With r2SCAN+U+rVV10, we obtain for CoFeBr6 [C2/m] a formation energy of -0.45 eV per atom.